Q: What does DFT (PBEsol) give for zinc-blende hafnium carbide (4 GPa)?
A: The theoretical direct band gap is 0.184 eV.